[OFR2] TiPdNiAl [F-43m]: near-Fermi-level density of states (DOS, window half-width ≈ 0.2 eV) = 0.837 states/eV per atom, ⟨vF⟩ = 3.040 10⁵ m/s
[DFT (LDA)] Zr2WGe2Si4 [C222]: near-Fermi-level density of states (DOS, window half-width ≈ 0.2 eV) = 0.245 states/eV per atom
[hybrid DFT (HSE06)] PdNiSi2 [P4/mmm]: near-Fermi-level density of states (DOS, window half-width ≈ 0.2 eV) = 0.263 states/eV per atom, ⟨vF⟩ = 7.952 10⁵ m/s
[hybrid DFT (HSE06)] trigonal BaSi2 [P-3m1], -1.2% uniaxial strain along [0001]: near-Fermi-level density of states (DOS, window half-width ≈ 0.2 eV) = 0.213 states/eV per atom, ⟨vF⟩ = 6.102 10⁵ m/s, E(ε) − E(0) = 0.936 meV atom⁻¹, uniaxial stress (tension positive) = -0.963 GPa